Simulation summary

Ir2WTi3 (P4/mmm), (110) facet, thickness t = 8.8 Å
functional: r2SCAN
work function: 4.47 eV

Al3Rh2Nb (P4/mmm), (110) facet, thickness t = 10.4 Å
functional: r2SCAN
work function: 4.57 eV

orthorhombic MnNiGe (Pnma), (010) surface, 5.4 Å film
functional: PBEsol
work function: 4.69 eV

AmOCl (P4/nmm), (101) facet, thickness t = 10.2 Å
functional: PBEsol
remark: doubtful
work function: 4.30 eV

Ca2Ni2Ge (C2/c), (010) surface, 11.0 Å film
functional: r2SCAN
work function: 3.27 eV

Ga3RhCa (I4mm), (100) facet, thickness t = 8.4 Å
functional: r²SCAN+rVV10
work function: 3.68 eV

Pb3Th, (111) thin film, approximately 11 Å thick, with Bi on the outermost Pb sites
functional: r2SCAN
work function: 4.11 eV

In2Rh (P-62m), (10-10) facet, thickness t = 19.2 Å
functional: r2SCAN
work function: 4.29 eV

Zr2Pt2GaBi (I-42d), (110) surface, 8.9 Å film
functional: r²SCAN+rVV10
work function: 4.01 eV

TiPdCuIn (F-43m), (110) surface, 4.4 Å film
functional: PBEsol
work function: 4.37 eV

Pt4Rh4W (I4/mmm), (001) facet, thickness t = 7.8 Å
functional: PBEsol
work function: 5.29 eV

Hf4Se, (100) film, about 8 Å thick, with Ti for the outermost Hf
functional: PBEsol
work function: 3.42 eV

CuRuO4, (010) thin film, ~9 Å thick ({100} of the parent tetragonal lattice), outermost O replaced by N
functional: HSE06
work function: 6.24 eV

Ti2Pd2Sn (R-3m), (10-11) surface, 7.4 Å film
functional: PBEsol
work function: 3.98 eV

Pd5Fe, (010) thin film, approximately 11 Å thick, with Pt on the outermost Pd sites
functional: BEEF-vdW
work function: 5.61 eV

Cu4Ni4Pt (I4/mmm), (100) facet, thickness t = 11.4 Å
functional: r2SCAN
remark: doubtful: a missing or small moment may come from starting with too little spin, or none
work function: 4.44 eV

Sc2SbTe (R-3m), (11-20) facet, thickness t = 8.2 Å
functional: TASK
work function: 3.17 eV

L12 InAg3, (311) facet, thickness t = 3.7 Å
functional: PBEsol
work function: 4.24 eV

W3Ta (Immm), (010) facet, thickness t = 6.7 Å
functional: rMS-RPBEl
work function: 4.69 eV

ScHfRhZn (P4mm), (110) surface, 6.9 Å film
functional: HSE06
work function: 4.00 eV

SnFe2U2 (P4/mbm), (100) facet, thickness t = 3.6 Å
functional: LDA
work function: 3.34 eV

Ag6Ba2As5 (I4/mmm), (101) facet, thickness t = 13.4 Å
functional: BEEF-vdW
work function: 4.32 eV

PtScY (P-62m), (10-10) facet, thickness t = 12.2 Å
functional: HSE06
work function: 2.81 eV

Au2Cu3 (R-3m), (0001) surface, 7.1 Å film
functional: PBEsol+SOC
remark: doubtful
work function: 4.80 eV

Cu2BaSi (Pmmn), (100) facet, thickness t = 6.2 Å
functional: r²SCAN+SOC
work function: 3.10 eV

beta-ThSi2, (10-11) facet, thickness t = 10.7 Å
functional: r2SCAN
work function: 3.79 eV

GaTi3 (Pm-3m), (111) facet, thickness t = 11.5 Å
functional: SG4
work function: 4.24 eV

Cr2WV (Fm-3m), (110) facet, thickness t = 8.3 Å
functional: r2SCAN
work function: 4.86 eV

CoErSi2 (Cmcm), (001) facet, thickness t = 3.9 Å
functional: PBEsol+SOC
work function: 4.04 eV

BiIn4 (C2/m), (010) facet, thickness t = 9.4 Å
functional: r2SCAN
work function: 3.99 eV

RhAuCu2 (P4/mmm), (110) surface, 5.8 Å film
functional: rVV10
work function: 5.25 eV

RuWV4 (Cmmm), (100) facet, thickness t = 8.4 Å
functional: r²SCAN+SOC
work function: 4.73 eV